At the DD-RSH-CAM level, ruthenium in an interstitial position in AlAs8Ga7 (#216) (ordered phase of the alloy) (remark: a lower state may be missing; spin-orbit coupling matters here, and is left out; less sure for a partly filled d or f shell; a charge may not be stable; this method missed its lab check) shows a transition level ε(2+/+) measured from the VBM of 0.18 eV and a transition level ε(2+/+) measured down from the CBM of 1.53 eV.
At the LAK ΔSCF on r2SCAN geometries level, an O atom (neighbours Ga at 1.94 Å (which has 4 O), Ga at 1.95 Å (4 O), Ga at 2.17 Å (5 O), In at 2.25 Å (5 O)) in a-InGaO (In:Ga = 1:1) (non-defective cell, melt-quench realization 8) (remark: not checked against measurements; a learned potential made the glass) shows an O 1s XPS binding energy shift vs. the mean over O atoms in the defect-free film of 0.83 eV.
At the PBE0-D3(BJ)//ωB97X-D3(BJ) level, the gas-phase dissociative electron attachment e⁻ + MoCl3(NCMe)2 → MoCl2(NCMe)2⁻ (rearranged) + Cl (NCMe: acetonitrile) (remark: not checked against measurements) shows a 0 K thermochemical threshold energy of 1.51 eV.
According to LAK on r2SCAN geometries, an O atom (bonded to 1 In and 2 Ga at 1.81 to 2.28 Å) in a-InGaO (In:Ga = 1:5) (non-defective cell, melt-quench realization 3) (remark: such values missed their lab check; a learned potential made the glass; the sign means little, as η is near 1) has a ¹⁷O quadrupolar coupling constant C_Q of 5.08 MHz.
According to RPBE//r2SCAN+rVV10, the reaction O-AlEt2* + O3 → O-AlEt(OOOEt)* (oxidant's insertion; following O-H* + AlEt3 → O-AlEt2* + C2H6; the grafted Al is bonded to one O and one OH of the surface) on alpha-cristobalite SiO2 (101) surface, single silanol coverage 4.9 /nm² (lateral cell area of 1.63 nm²) (remark: not checked against measurements; an electron probably moves on adsorption; the surface has already gained unpaired spins) has an adsorption energy before reaction, E(adsorbed) − E(separated) of -0.86 eV.
According to r2SCAN+rVV10, the reaction Si-H* + SiH(NMe2)3 → Si-SiH(NMe2)2* + HNMe2 (ligand exchange on a hydrogen-ended surface) on hydrogen-terminated Si(111) surface with one H atom bonded to each topmost Si (lateral cell size 1.15 nm²) (remark: not checked against measurements) has an E(pre-reaction complex) − E(surface) − E(gas-phase reactant) of -0.51 eV, a reaction energy from separated reactants to separated products of 0.30 eV, a pre-desorption reaction energy E_rxn (vs. separated reactants) of -0.11 eV and a gaseous product desorption energy of 0.41 eV.
According to PW6B95-D3(BJ)//ωB97X-D3(BJ), Cl + Ta(CH3)3Cl2 → HCl + Ta(CH2)(CH3)2Cl2 (abstraction, gas phase) (remark: the same calculation in ωB97M-V missed its lab check on activation energies; the saddle lies below the separated products) has an enthalpy of the doublet transition state relative to the separated reactants at 298 K of -28.8 kJ mol⁻¹.
At the harmonic transition-state theory on rev-vdW-DF2 level, the decomposition of surface-bound SiH2I2 to surface-bound SiHI2 and H on Si-terminated MnP-type RhSi(011) (b < a < c) bearing a F precoverage of 10.1 per nm² (lateral cell area: 1.58 nm²) (remark: this method missed its lab check on clean surfaces' barriers; the layer has a lower arrangement that the search missed; the barrier may be too high, as the path starts above the reactants' lowest state; the surface itself rearranges; counts from the reactant's rearranged layer; the top may be too high, as its layer is in a higher form than the reactant's; may include a further rebuilding of the surface) shows a base-10 logarithm of the reaction probability per incident gas molecule at 300 °C, if not blocked by the layer of -12.7.